First-principles data

Cu4MgSr2Si3 [P-4m2]; DFT-r2SCAN; electrons per atom (filled shells, Cu 3d): 9.7; band centre from the Fermi level (filled shells, Cu 3d): -3.43 eV; electrons per atom (filled shells, Si 3p): 3.7; band centre from the Fermi level (filled shells, Si 3p): -2.65 eV